At the LAK ΔSCF on r²SCAN geometries level, an Al atom (bonded to 4 O at 1.75 to 1.92 Å; 2.8 Å from the defect's centre; 3.3 Å into the amorphous Al2O3 from the electrode's outer plane) at an O vacancy (1.9 Å into the amorphous Al2O3 from the electrode's outer plane) in a stack of amorphous Al2O3 sandwiched between TiN(001) electrodes with 5.2 additional O atoms/nm² (remark: atoms' shifts narrowly missed their lab check; one small model of the interface; the stack has a lower, rebuilt form; the shift's zero is unsure by a few tenths of an eV; the frozen core made Al's shifts 12% off in test molecules) shows an Al 2p BE shift (reference: mean peak position in defect-free amorphous Al2O3, 3–5.5 Å from the metal) of 0.48 eV.
According to ωB97M-V//ωB97X-D3(BJ), the gas-phase dissociative electron attachment e⁻ + Mo(CO)(N2) → Mo(CO)⁻ + N2 (remark: not checked against measurements; a ground state's spin is unsure; spin-contaminated) has a thermochemical reaction threshold ΔE(0 K) of -0.20 eV.
According to B2GP-PLYP-D3(BJ)//ωB97X-D3(BJ), gaseous MoOS (name: oxosulfidomolybdenum) (remark: not checked against measurements) has a first adiabatic ionization energy of 8.07 eV, a vertical first electron affinity of 1.87 eV, an adiabatic EA of 2.17 eV and a vertical detachment energy of the anion of 2.43 eV.
At the RPBE on r²SCAN+rVV10 geometries level, one Pb atom on free-standing pristine monolayer 1H-WS2 (remark: not checked against measurements; assumes that the spin changes freely) shows a barrier to cross the sheet from its landing position of 8.69 eV.
At the transition-state theory on optB88-vdW//r²SCAN+rVV10 level, the reaction O-H* + Ru(tmm)(CO)3 → O-Ru(CO)3(tmm·H)* (Ru(tmm)(CO)3 = tricarbonyl(trimethylenemethane)ruthenium) at a full inhibitor layer of butyltrihydroxysilane (bound by Si(nBu)(OH)3 → SiC4H11O3* + H*; 2.8 per nm²), less one molecule per cell, on methylated amorphous SiO2 with 2.8 Si-CH3/nm² and 1.4 OH/nm² (model of SiOCH) (surface cell area 1.45 nm², p = 10 Pa) (remark: not checked against measurements; a higher saddle may lie on the way; a surface atom is drawn up, over an unknown barrier; an unconfirmed saddle; one patch of a glass that a learned potential made; the slab may have a lower form; with estimated vibrations) shows an Arrhenius activation energy for reaction from the adsorbed state (250 °C) of 1.71 eV, a log10(k/s⁻¹) from the adsorbed state at 250 °C of -3.4, a log10 of the reverse rate constant in s⁻¹ at 250 °C of 2.4 and a log10 of the site-normalized forward reaction rate in s⁻¹ at 250 °C, treating the reaction as irreversible of -8.2.
According to LAK on r²SCAN geometries, an O vacancy (charge +1; the missing O was bonded to 3 In and 1 Zn; nearest metals Zn at 2.0 Å, In at 2.1 Å, In at 2.6 Å, In at 3.1 Å and Zn at 3.6 Å) in amorphous 4:2:3 indium-gallium-zinc oxide (remark: not checked against measurements; a learned potential made the glass; it may ionize in a larger cell; this form is never the stable one in HSE06) has a standard deviation of the full EPR spectrum due to In, Ga and H hyperfine splittings of 277.8 mT, a root-mean-square width of the entire electron spin resonance spectrum arising from indium, gallium and hydrogen hyperfine interactions (neglecting the nucleus that broadens it most) of 39.4 mT and an unpaired-spin participation ratio relative to the cell size (about 170 atoms) of 0.071.
According to PBE0-D3(BJ)//ωB97X-D3(BJ), the gas-phase dissociative ionization e⁻ + RuCpMe(CO)2 → RuCpMe(CO)⁺ + CO + 2 e⁻ (remark: not checked against measurements) has a thermochemical reaction threshold ΔE(0 K) of 9.44 eV.
At the RPBE level, atomic Cl adsorbed on Co(0001), with a full layer of H in fcc hollows (coverage 1.19 per nm²) shows a shortest Cl_ads–Co_surf bond distance of 2.44 Å.
At the LAK on r²SCAN geometries level, an In atom (bonded to 5 O; to 6 O without the defect; 2.48 Å from the defect) at an O vacancy holding two H (charge 0; as two H on metals; the missing O was bonded to 3 In and 1 Zn; nearest metals In at 2.1 Å, Zn at 2.3 Å, In at 2.5 Å, In at 2.6 Å and Zn at 3.4 Å) in amorphous In-Ga-Zn oxide (In:Ga:Zn = 1:1:2) (remark: such values missed their lab check, which had only other elements; a learned potential made the glass; includes a lasting rearrangement of the glass) shows a ¹¹⁵In C_Q of 197 MHz.
According to transition-state theory on rev-vdW-DF2//r²SCAN+rVV10 (no better than guessing on published processes), the initial uptake of MoO2Cl2 after the inhibitor butylphosphonic acid (100 Pa; a layer with a one-molecule gap in each cell wherever it stays) on bare Mo(110) versus amorphous SiO2 with 4.1 OH per nm² (precursor at 10 Pa) (remark: this method missed its lab check on sticking probabilities; first steps on ideal surfaces, not a film's selectivity; one patch of a glass that a learned potential made; the slab has a lower form; this approach missed its lab check on selectivity; uptake on SiO2 may be too high) has a log10 of the relative uptake rate on Mo(110) versus SiO2 at 250 °C of -13.1.
According to a mean-field microkinetic model on rev-vdW-DF2 (worse than guessing on published processes), AB-type thermal TiSi2 ALD with TiCl4 (A) and SiH3Cl (B) on Si-terminated C49-TiSi2(021) (lattice constants a < c < b) (doses: 10 Pa for 2 s then 100 Pa for 10 s, with 5 s purges) (remark: this model missed its lab check; some by-products' volatility is assumed; saturation is unsure, as dense layers rebuild the surface; self-limited growth) has a net Si gain per ALD cycle at a substrate temperature of 300 °C of 0.81 atoms/nm², a net Ti gain per ALD cycle at a substrate temperature of 300 °C of 0.40 atoms/nm², a net Si gain per ALD cycle at a substrate temperature of 400 °C of 2.6 atoms/nm² and a net Ti gain per ALD cycle at a substrate temperature of 400 °C of 1.3 atoms/nm².
At the r²SCAN with HSE06 band edges level, La on Si's site in zinc-blende GeSi (F-43m) (with the pure elements as reservoirs) (remark: not converged with the cell's size; not checked against measurements) shows a formation energy (EF = Eg/2) of 1.97 eV and a most stable charge state with the Fermi level at midgap of 0.00 e.
According to harmonic transition-state theory on optB88-vdW//rev-vdW-DF2, the reaction Ir(CH2CHCH2)(CO)3* + O* → Ir(CH2CHCH)(CO)3* + OH* on Ir(111) (remark: the same calculation in rev-vdW-DF2 missed its lab check on barriers; a bond is so stretched that an adsorbate may be little more than its pieces; a ligand is bound by another atom than usual) has a base-10 logarithm of the per-site forward rate constant in s⁻¹ at 200 °C and unit coverages of -1.3, a base-10 logarithm of the per-site forward rate constant in s⁻¹ at 300 °C and unit coverages of 1.1 and a base-10 logarithm of the per-site forward rate constant in s⁻¹ at 400 °C and unit coverages of 2.8.
At the PBE0-D3(BJ) level, the gas-phase reaction Ru(iPr-amd)3 + H2O → Ru(OH)(iPr-amd)2 + HiPr-amd (iPr-amd: N,N'-diisopropylacetamidinato) shows an imaginary frequency of the transition state (absolute value) of 146 cm^-1, a TS O-H bond distance (cleaving bond) of 1.008 Å, a TS Ru-N bond distance (cleaving bond) of 2.721 Å, a N-H distance of the forming bond at the TS of 1.632 Å and a Ru-O distance of the forming bond at the TS of 2.517 Å.
At the r²SCAN+rVV10 level, a hydrogen ion (proton) bound to O at the 180° ferroelectric domain wall on (100) in polar orthorhombic (Pca2₁) HfO2 (defect of charge +1 at the 3-coordinated O site (0.25, 0.75, 0.25) in paraelectric parent coordinates, one per 51 Å² of wall, tetragonal pattern unreversed, polar layers unshifted, oxygen staying within its cation tetrahedron as the wall advances) (remark: not checked against measurements; the fixed cell favours places midway through a step; depends on the cell's width; a lower path may be missing; uncorrected for its images' field, which can attract the wall) shows a migration barrier for the domain-wall step through the defect, easier direction of 0.640 eV, a barrier to the wall stepping through the defect in the less favourable direction of 0.693 eV, an overall energy barrier for the domain wall to pass the defect, easier direction of 0.725 eV and an overall DW propagation barrier across the defect site (harder direction) of 0.737 eV.
According to HSE06 on r²SCAN+rVV10 geometries, Be/Si co-substituted wurtzite AlN with cation-site fractions of 12.5% Be and 12.5% Si (zero stress, one Al36Be6Si6N48 SQS supercell, coherent switching path through the planar layered-hexagonal structure) has a theoretical energy gap (at the transition state) of 4.18 eV.